At the r2SCAN with HSE06 band edges + a hydrogenic model with r2SCAN's band mass level, Hf on In's site in ZnInGaO4 (space group R3m) (remark: spin-orbit coupling matters here, and is left out; less sure for a partly filled d or f shell; the host's gap may be too narrow; this method missed its lab check) shows a donor level (+/0) above E_v of 3.00 eV and a donor level (+/0) below E_c of 0.03 eV.